Formula, Symmetry, Case, Theory, Remark, Result
Ru7Ir, "P4/mmm, tetragonal", -, vdW-DF-C09, -, net magnetic moment μ 0.4 μB per atom
CaAu4P2, "Cmmm, orthorhombic", -, PET-MAD-S 1.6 (machine-learned potential), -, ΔEf -0.4 eV per atom
Sb4SSeTe4, -, "two-dimensional structure, uniaxial strain εxx = +1%, x ∥ shortest lattice vector", r²SCAN, -, resulting in-plane strain in the transverse direction -0.574 %
B7N5P2, "R3m, rhombohedral", "+1.5% (11-20) biaxial strain, out-of-plane dimension fixed", r²SCAN, -, calculated band gap Eg 0.0 eV
Ge3SeTe2, P3m1, -, rev-vdW-DF2, -, "elastic tensor component C13 22.85 GPa; elastic tensor component C33 43.10 GPa; elastic tensor component C44 31.95 GPa; Voigt-Reuss-Hill Poisson ratio ν_VRH 0.216; speed of sound (longitudinal, polycrystalline) 3.553 km/s; shear sound speed (polycrystalline) 2.138 km/s"
LiLuCl4, I41/a, -, mBEEF, -, hole effective mass (harmonic mean over directions) 1.134 mₑ
Ni2Cu, "P-3m1, trigonal", (0001)-plane biaxial strain: +1.5%, DFT-LDA, "doubtful: differences from other cells or methods may come from unequal k-meshes, smearings or other settings", "MCA energy (positive for easy-axis anisotropy) -0.064 meV atom⁻¹; MCA energy density (+ easy axis, − easy plane) -0.977 MJ/m³"
PbSnS2, Amm2, -, HSE, doubtful, hole effective mass (harmonic mean over directions) 0.211 mₑ
InSnTe, "R-3m, rhombohedral", -, SevenNet-l3i5+D3(BJ) (machine-learned potential), -, ΔEf -0.2 eV per atom
Rb2I3BrF2, "I4mm, tetragonal", -, HSE, -, calculated lowest direct bandgap 2.182 eV
Sc3Ag2In, "P4/mmm, tetragonal", at the lattice parameters of Sc3Zn2In, GGA-PBEsol, -, "elastic tensor component C33 121.8 GPa; elastic tensor component C44 66.18 GPa; Voigt-Reuss-Hill Poisson ratio ν_VRH 0.341; speed of sound (longitudinal, polycrystalline) 4.805 km/s; shear sound speed (polycrystalline) 2.358 km/s; Debye temperature derived from elastic moduli 294.4 K"
LiLaO2, P4/nmm, -, GGA-PBEsol, -, calculated band gap Eg 1.2 eV
Fe8Co4SnGe3, P-43m, -, HISS, doubtful, atomic volume 13 Å³ per atom
Pb2GeS3, "Amm2, orthorhombic", -, r²SCAN, -, average electron effective mass 0.23 mₑ
ZnY2Pd3, P4/mmm, -2% biaxial strain in the (001) plane, HSE, "doubtful: the k-mesh, or the interpolation on it, may be too coarse", DOS within ~0.2 eV of EF 0.443 states/eV per atom; elastic strain energy 5.882 meV atom⁻¹; mean in-plane stress (negative in compression) -2.438 GPa
C8H24Cl2AgN4O8, "P-1, triclinic", -, r2SCAN+rVV10, -, ΔEf -0.2 eV per atom